DFT results

We ran HSE06 ΔSCF on r2SCAN+rVV10 geometries on a P atom (bonded to 3 H, and to Zr of the surface) of intact adsorbed PH3 on pristine monoclinic ZrO2(-111) (surface concentration Γ = 0.75 nm⁻²) (remark: not checked against measurements) and found that its ΔBE(P 2p3/2) vs. gas-phase PH3 (reference P bonded to 3 H) is -0.45 eV. When the etch step (*C)3Si(OH) + H2O(g) → (*C)2Si(OH)2 + *CH (H2O breaking the Si-C back bond) on hydrogen-terminated 4H-SiC(0001) with one Si-H bond per top-layer Si atom (simulation cell of 0.98 nm²) is calculated with HSE06-D3(BJ)//r2SCAN+rVV10 (remark: not checked against measurements; on the hexagonally stacked one of this polytype's two terraces), the reactant adsorption energy (negative if bound) is -0.36 eV and the product energy relative to the separated reactants is 1.43 eV. We ran r2SCAN on the oxygen vacancy with an added chlorine atom near the interface of Al2SiO5 deposited on GaN(0001) (0.8 Å from the Ga-face GaN (0001) interface (interface 1) into the amorphous Al2SiO5) (remark: one site in one model; not checked against measurements) and found that its energy required to remove the Cl atom to a free neutral atom at fixed defect charge +1 is 3.60 eV and its Cl binding energy E_b (free-atom reference, positive if bound, E_F at the GaN CBM) is 3.43 eV. When a wurtzite Ga0.67Sc0.33N(0001) capacitor with Zr-terminated ZrB2(0001) electrodes under short-circuit boundary conditions (N = 8 cation planes, zigzag-chain ordering of the minority cation, ZrB2 (AlB2 type) strained to the film, monodomain) is calculated with HSE06 band edges on the r2SCAN+rVV10 line-up (remark: this method missed its lab check; an interface reacted; carriers spilled into the film in r2SCAN+rVV10, so barriers and fields reflect a pinned band edge, not the interface), the E_C − E_F at the interface that the polarisation points away from is 0.04 eV, the electron Schottky barrier height with polarization pointing toward the interface is 2.04 eV, the E_F − E_V at the interface that the polarisation points away from is 4.28 eV and the hole injection barrier at the electrode to which the polarization points is 2.28 eV. When the gas-phase protolysis SiF4 + HN(CH3)2 → SiF3N(CH3)2 + HF is calculated with ωB97X-D3(BJ), the ΔS_r(T = 298 K, P = 1 bar) is -6.4 J/(mol K) and the ZPE contribution to the enthalpy of reaction is -8.3 kJ mol⁻¹. When the reaction Al(dmap)Cl* → AlCl* + dmap* on Al-terminated NiAl(100) (dmap: 1-dimethylamino-2-propoxide) is calculated with harmonic transition-state theory on rev-vdW-DF2 (remark: this method missed its lab check on barriers; DFT didn't follow the whole path), the log10 of the forward rate constant in s⁻¹ at 200 °C is 5.4, the log10 of the forward rate constant in s⁻¹ at 300 °C is 6.8, the log10 of the forward rate constant in s⁻¹ at 400 °C is 7.7 and the 300 °C reverse rate constant per site at unit coverages, log10(k/s⁻¹) is 4.8. We ran PBEsol + Landauer transport on Ag at the Σ3 (112)[1-10] symmetric tilt grain boundary in fcc Ir (substituting for Ir, 1.38 solute atoms per nm²) (remark: the same calculation in r2SCAN missed its lab check on pure metals' clean boundaries; may not be converged) and found that its segregation-induced change in GB specific resistance is 0.012 fΩ m², its resistance-area product is 0.575 fΩ m², its ⟨R⟩, average electron reflection probability is 53.6 % and its area-normalised Landauer conductance, G/A is 0.9329 ×10¹⁵ S/m². When an O vacancy with added 2 H near the interface of amorphous SiO2 on amorphous InGaZnO4 (model 2) (5.7 Å into the amorphous SiO2 from interface 2) is calculated with HISS (remark: one site in one model; includes a wider rearrangement of the stack; the passivant doesn't stay bonded at the defect; an unsure charge correction; its depth differs with its charge; not checked against measurements), the −ΔE for the capture of 2 free H atoms, E_F at the VBM of a-InGaZnO4 is 9.60 eV and the E_b relative to 2 free H atoms (positive if bound), E_F at midgap of a-InGaZnO4 is 6.05 eV. We ran RPBE on rescaled rev-vdW-DF2 geometries on subsurface interstitial N under the Cu(100) surface (the most weakly bound atom of an adsorbed layer of 5.1 N atoms/nm² (3 per cell), with the others left on the surface, most stable site 2.15 to 4.3 Å deep) (remark: the same calculation in rev-vdW-DF2 missed its lab check on pure metals; reference state: metastable, as a structure with two adatoms bonded lies lower) and found that its energy referenced to nitrogen adsorbed on the surface is 1.20 eV. When Mn on Ge's site in rutile GeO2 (space group P42/mnm) (charge -1, spin 2, about D2h symmetry, nucleus: O with 2 Ge at 1.85 to 1.87 Å and 1 Mn at 1.92 Å, 1.92 Å from the atom with the most spin, mean of 4 alike) is calculated with DD-PBE0 on HSE06 geometries, the ¹⁷O Fermi contact term is -1.16 MHz, the ¹⁷O anisotropic HFCC A_aniso (A∥ = A_iso + 2A_aniso) is -1.16 MHz, the C_Q(¹⁷O) is 7.19 MHz and the spin-up minus spin-down electron count in the atom's Voronoi cell is 0.018 electrons. When the reaction Ni* + 2 F* + 2 Si(CH3)3(OCH3)(g) → Ni vacancy + Ni(OCH3)2(g) + 2 SiF(CH3)3(g) at a top Ni atom (originally bonded to 5 F) on NiF2(110) facet (surface area of 1.20 nm² per cell) is calculated with rev-vdW-DF2//r2SCAN+rVV10 (remark: r2SCAN+rVV10 missed its lab check on which materials etch), the overall reaction energy per atom removed is 3.03 eV. When monolayer H-WTe2 on a polar monolayer of CuInP2S6 (√3×√3 on 1×1 cells, rotated by 30°, the polar layer strained to fit, the polar layer's dipole away from H-WTe2, which lies on its side without the Cu) is calculated with r2SCAN+rVV10 (remark: not checked against measurements), the interlayer binding energy E_b is 18.26 meV/Å^2, the d_int (distance between the layers' facing atomic planes) is 3.390 Å, the V(top vacuum) − V(bottom vacuum) is -0.441 V and the electron transfer from the polar layer to H-WTe2 is -1.57 ×10¹² cm⁻². When SiH4* → SiH3* + H* on Cl-precovered, Si-terminated NiSi2(111) (7.8 Cl/nm²) (in-plane cell area 1.15 nm²) is calculated with rev-vdW-DF2 (remark: the surface itself rearranges; the layer rearranges into a higher form than its reference, and a lower one may exist), the Si–H distance in the transition state, breaking bond is 1.81 Å, the ν‡ (magnitude of the imaginary frequency, fixed slab) is 718 cm-1, the net adsorbate charge at the transition state from Bader analysis is -0.10 e and the zero-point vibrational energy correction to the forward reaction barrier is -0.05 eV. When Al substituting for Mo at the coincidence interface of tetragonal MoSi2(110) with TiN(001) (Γ = 1/1.06 atoms/nm², 6:12 interface supercell, twisted by 1.7°, TiN lattice strained 2.7% and -3.8%) is calculated with RPBE (remark: not checked against measurements; an idealized interface, with no sites tried inside the TiN; a lower, rearranged form isn't counted), the E_seg at the most stable segregation site, relative to a substitutional site in bulk MoSi2 (negative if bound) is -2.09 eV. We ran ωB97M-V//ωB97X-D3(BJ) on gaseous MgPh2 (name: diphenylmagnesium) and found that its ΔE_relax (cation, neutral geometry → cation geometry) is -0.78 eV. When the transition state of the gas-phase ligand exchange GaF3 + Si(CH3)3(N(CH3)2) → Ga(N(CH3)2)F2 + SiF(CH3)3 (reaction path with 2S+1 = 1) is calculated with ωB97X-D3(BJ), the length of the breaking Ga–F bond is 1.93 Å, the bond order (Mayer) of the Ga–F bond undergoing cleavage is 0.48, the length of the breaking Si–N bond is 2.22 Å, the bond order (Mayer) of the Si–N bond undergoing cleavage is 0.47, the length of the forming Ga–N bond is 1.90 Å and the Ga–N Mayer bond order (forming bond) is 0.80. When a self-supporting film (orientation (010), thickness 3.22 nm) of ZrSi2 (space group Cmcm) (21-atomic-layer slab, both surfaces Si-terminated, unrelaxed spacing of 2.14 Å to the subsurface Zr layer, T = 300 K, transport along [001]) is calculated with PBEsol on rescaled r2SCAN geometries (remark: not checked against measurements), the ballistic Landauer conductance per unit width at μ − E_F = -0.2 eV is 17.5 G₀/nm, the ballistic Landauer conductance per unit width at μ − E_F = -0.1 eV is 17.4 G₀/nm, the ballistic Landauer conductance per unit width at μ − E_F = +0.1 eV is 16.5 G₀/nm and the ballistic Landauer conductance per unit width at μ − E_F = +0.2 eV is 15.6 G₀/nm. When a C atom (bonded to 3 H and Ga; C-Ga 2.01 Å; one of 2 alike) of intact adsorbed GaMe3 on pristine GaAs (110) facet (surface concentration Γ = 0.74 nm⁻²) is calculated with HSE06 ΔSCF on r2SCAN+rVV10 geometries (remark: not checked against measurements; at best metastable, as a reacted form is lower), the shift in carbon 1s binding energy from that of carbon bonded to 3 H and Ga in trimethylgallium vapour is -1.48 eV. We ran RPBE//r2SCAN+rVV10 on the reaction Cu(CF3COO)* + Cl* → Cu vacancy + CuCl(CF3COO)(g) at a top Cu atom (originally bonded to 4 Cl) on CuCl2(001) facet (surface area of 1.67 nm² per cell) (remark: not checked against measurements; a lower magnetic state may exist; its electronic state is in doubt) and found that its energy to desorb the etch product is 0.38 eV. When the reaction H2O(g) → O(surface) + H2(g) on O-adsorbed Ag(100) (θ = 6.0 O/nm², initially adsorbate-free surface) (surface area of 1.33 nm² per cell) is calculated with rev-vdW-DF2//r2SCAN+rVV10 (remark: r2SCAN+rVV10 missed its lab check), the mean energy of reaction for building up this coverage from zero is 1.77 eV. We ran RPBE on r2SCAN geometries on Sn_Ir in a-Ir45Ta55 (avg. over sites) (remark: the same calculation in r2SCAN missed its lab check; a learned potential made the glass; only 2 sites gave a value; sites were chosen for an easy hop of the host's atom) and found that its activation energy offset from iridium self-diffusion by vacancy hopping (migration energy difference minus vacancy binding energy) is -0.69 eV. When the aqueous cleavage of the Sn-O bond of Sn(OH)3-OGa(OH)2(H2O) (a cluster model of an oxide of In, Ga, Zn or Sn, such as IGZO or ITO) by HCl (3 further explicit waters, etchant at 1 mol/L, its parts already together, a path on which the metal first binds the new group) is calculated with PBE0-D3(BJ)/SMD//B3LYP-D4 (remark: this method missed its lab check; the metal has fewer neighbors than in many solids, so may react far more easily than its film; the metal may hold too few waters; ωB97M-V's barriers on metals are below measured ones; forms with a further bridge, which can be much lower, were left out), the log10 of the pseudo-first-order Eyring rate constant per bond in s⁻¹ at 25 °C and 1 mol/L preassociated etchant is 4.4. We ran r2SCAN on O in an interstitial site of the (112) symmetric tilt grain boundary about [1-10] in C11b WSi2 (most stable interstitial site that displaces no host atom, one solute atom per 0.82 nm²) (remark: not checked against measurements) and found that its E_seg relative to a bulk WSi2 interstitial site (negative = bound) is -1.93 eV. When Mg on Al's site next to N on O's site in α-Al2O3 (space group R-3c) (charge -1, spin 1/2, about C1 symmetry, nucleus: Al with 1 N at 1.86 Å and 5 O at 1.86 to 2.01 Å, 1.86 Å from the atom with the most spin) is calculated with r2SCAN on HSE06 geometries, the ²⁷Al nuclear quadrupole coupling constant (NQCC) is -9.13 MHz and the spin-up minus spin-down electron count in the atom's Voronoi cell is -0.002 electrons. When the K-Al pair (K_i–Al_Si) in low quartz (SiO2) (ground-state structure at each charge state q) is calculated with HSE06 (remark: the supercell may bias an open shell's anisotropy; depends on the cell's size; not checked against measurements), the ΔE_form at ε_vol = -1.5% (hydrostatic), q = +1, E_F at VBM is 128 meV, the ΔE_form at ε_vol = +1.5% (hydrostatic), q = +1, E_F at VBM is -113 meV, the formation energy at -2% (001) biaxial strain relative to the unstrained crystal, charge state +1, Fermi level at the valence band maximum is 400 meV, the formation energy at +2% (001) biaxial strain relative to the unstrained crystal, charge state +1, Fermi level at the valence band maximum is -313 meV, the change in defect formation energy at -1% strain under uniaxial stress along [100] for charge state +1, most favorable orientation, Fermi level at the VBM is 34 meV and the change in defect formation energy at +1% strain under uniaxial stress along [100] for charge state +1, most favorable orientation, Fermi level at the VBM is -103 meV. When an O atom (bonded to 2 Ga and 1 Zn; 2.92 Å from the defect) at interstitial H (charge -1; as a hydroxyl; nearest metals Ga at 2.4 Å, Ga at 2.5 Å, Ga at 2.5 Å, Ga at 2.6 Å and Zn at 2.6 Å) in amorphous Ga-Zn oxide (Ga:Zn = 5:1) is calculated with LAK on r2SCAN geometries (remark: such values missed their lab check; a learned potential made the glass; metals trap two of the electrons; includes a lasting rearrangement of the glass), the ¹⁷O C_Q is 4.58 MHz. We ran HSE06-D3(BJ)//r2SCAN+rVV10 on the etch step (*Ge)(*GeH)Ge(OH)2 + HF(g) → (*Ge)GeF(OH)2 + *GeH2 (HF breaking the Ge-Ge chain bond; once the site has reacted with 1 H2O) on Ge(110), with one H on each top Ge atom (1.36 nm² cell) (remark: its k-points omit Γ, so the gap may be too wide) and found that its calculated band gap of the thin slab before the reaction step, including surface states is 2.38 eV, its E_HOMO (slab, before reaction, vs. vacuum) is -5.19 eV, its vacuum-referenced lowest unoccupied eigenvalue of the slab prior to the step is -2.80 eV, its calculated electronic gap of the thin slab model at the TS geometry, counting surface states is 1.82 eV and its calculated electronic band gap of the product-adsorbed thin slab, with surface states included is 2.13 eV. We ran r2SCAN with semicore states on a Zn atom (bonded to 4 O at 1.94 to 2.01 Å) (the higher in coupling of 2 such) in amorphous In-Zn oxide (In:Zn = 1:2) (defect-free, quenched sample 7) (remark: such values missed their lab check; a learned potential made the glass) and found that its ⁶⁷Zn C_Q is -16.6 MHz. We ran r2SCAN on an In atom (bonded to 5 O; 2.92 Å from the defect) at interstitial H (charge -1; as H on metal; nearest metals In at 1.8 Å, In at 2.6 Å, In at 2.9 Å, In at 3.0 Å and In at 3.1 Å) in amorphous 10:1:1 indium-gallium-zinc oxide (remark: not checked against measurements; a learned potential made the glass; the structure isn't a minimum in HSE06; usually not the lowest form at this charge; without the cell's charged background, about 0.2 eV higher per unit of positive charge; with the core hole its sign may differ) and found that its initial-state indium 1s core-electron binding energy minus its mean value in the film without defects is 0.36 eV and its initial-state indium 1s core-electron binding energy minus that of the same atom without the defect is 0.37 eV. When an O atom (bonded to 2 In and 1 Zn; 3.50 Å from the defect) at an O vacancy (charge +2; the missing O was bonded to 4 In; nearest metals In at 2.4 Å, In at 2.5 Å, In at 2.5 Å, In at 2.7 Å and Zn at 3.5 Å) in amorphous In-Zn oxide (In:Zn = 2:1) is calculated with LAK on r2SCAN geometries (remark: such values missed their lab check; a learned potential made the glass), the ¹⁷O C_Q is 4.51 MHz. When the N-F pair (N_S–F_S) in 2H-MoS2 (space group P6_3/mmc) (2H polytype, at the measured lattice, charge -1, Cs symmetry, local vibrational mode: the highest of 5) is calculated with r2SCAN, the harmonic wavenumber ν̃ is 595 cm-1 and the harmonic LVM frequency (defect nitrogen as ¹⁵N instead of ¹⁴N) is 576 cm-1. When the gas-phase oxidative addition Rh(C2H4)Cp + HF → RhH(C2H4)CpF is calculated with ωB97X-D3(BJ), the ΔS‡(298 K, 1 bar) relative to separated reactants on the singlet surface is -141.3 J/(mol K) and the ZPE correction to the singlet barrier height measured from the isolated reactants is 0.8 kJ mol⁻¹.